DFT results

Task: estimate the r²SCAN result for W₄Ta₅ (I4/mmm, No. 139).
Answer: modulus of rigidity 73.1 GPa, elastic modulus 200 GPa, transverse contraction ratio 0.36, density 17.8 g/cc, K 245 GPa and universal anisotropy index A^U 0.15

Task: estimate the r2SCAN+rVV10 result for BiHgAs (P3m1, No. 156).
Answer: modulus of rigidity 14.0 GPa, elastic modulus 36.4 GPa, transverse contraction ratio 0.30, density 9.79 g/cc, K 28.3 GPa and universal anisotropy index A^U 4.0

Q: What does r²SCAN give for Pd₂MgSc (Fm3̄m, No. 225)?
A: The modulus of rigidity is 34.0 GPa, the elastic modulus is 92.7 GPa, the transverse contraction ratio is 0.36, the density is 6.95 g/cc, the K is 112 GPa and the universal anisotropy index A^U is 0.76.

Task: estimate the r²SCAN result for PdCoCaSi₂ (I4̄m2, No. 119).
Answer: modulus of rigidity 67.0 GPa, elastic modulus 167 GPa, transverse contraction ratio 0.25, density 5.34 g/cc, K 110 GPa and universal anisotropy index A^U 0.07

Task: estimate the r²SCAN result for Mg₃Ba₅ (P4/mmm, No. 123).
Answer: modulus of rigidity 9.0 GPa, elastic modulus 21.8 GPa, transverse contraction ratio 0.22, density 3.23 g/cc, K 12.7 GPa and universal anisotropy index A^U 0.34

Task: estimate the r2SCAN+U result for Li3VF6 (Pna21).
Answer: modulus of rigidity 28.6 GPa, elastic modulus 74.3 GPa, transverse contraction ratio 0.30, density 3.07 g/cc, K 60.3 GPa and universal anisotropy index A^U 0.19

Q: What does r²SCAN give for Mn7Al12 (P-1)?
A: The modulus of rigidity is 78.1 GPa, the elastic modulus is 184 GPa, the transverse contraction ratio is 0.18, the density is 4.26 g/cc, the K is 95.7 GPa and the universal anisotropy index A^U is 0.11.

Task: estimate the r²SCAN result for ordered Ba₀.₅Sr₀.₅NbO₃ (P4/mmm, No. 123).
Answer: modulus of rigidity 94.5 GPa, elastic modulus 243 GPa, transverse contraction ratio 0.28, density 6.25 g/cc, K 187 GPa and universal anisotropy index A^U 0.32